Simulation summary

## LaRh2In2 (P4/nmm)
r2SCAN meta-GGA results
density: 8.63 g/cm³
energy above competing phases: 83 meV/atom
cohesive energy: 4.56 eV/atom
states at Fermi level: 0.50 per eV per atom

## InRe4C14O14I3 (C2/c)
r2SCAN+rVV10 results
density: 4.13 g/cm³
energy above competing phases: 272 meV/atom
cohesive energy: 5.89 eV/atom

## AgCu7In8S16 (I-4)
r2SCANh results
density: 4.77 g/cm³
energy above competing phases: 4 meV/atom

## Ti3Nb3Sn2 (R32)
r2SCAN meta-GGA results
density: 7.49 g/cm³
energy above competing phases: 44 meV/atom
cohesive energy: 5.26 eV/atom
states at Fermi level: 1.26 per eV per atom

## BiScSe3 (Pnma)
r2SCAN+rVV10 results
density: 6.14 g/cm³
energy above competing phases: 17 meV/atom
cohesive energy: 4.15 eV/atom

## Mg2GaPN4 (Pc)
vdW-DF-cx results
density: 3.83 g/cm³
energy above competing phases: -3 meV/atom

## CuMgInTe3 (C2221)
r2SCAN+rVV10 results
density: 5.23 g/cm³
energy above competing phases: 17 meV/atom
cohesive energy: 3.23 eV/atom

## Ag8Cd16Al7HfO32 (I-42m)
r2SCAN meta-GGA results
density: 6.31 g/cm³
energy above competing phases: 115 meV/atom
cohesive energy: 4.18 eV/atom
states at Fermi level: 0.03 per eV per atom

## Ge15VTe8Se8 (P1)
r2SCAN meta-GGA results
density: 5.66 g/cm³
energy above competing phases: 88 meV/atom
cohesive energy: 3.28 eV/atom

## Nb36CrSi23 (Pmm2)
r2SCAN meta-GGA results
density: 7.03 g/cm³
energy above competing phases: 54 meV/atom
cohesive energy: 6.37 eV/atom
states at Fermi level: 0.58 per eV per atom

## Ag2InTe3 (Cc)
r2SCAN+rVV10 results
density: 6.11 g/cm³
energy above competing phases: 56 meV/atom
cohesive energy: 2.93 eV/atom
states at Fermi level: 0.47 per eV per atom

## CaLaN4 (C2)
r2SCAN meta-GGA results
density: 4.67 g/cm³
energy above competing phases: 28 meV/atom
cohesive energy: 5.01 eV/atom
states at Fermi level: 0.47 per eV per atom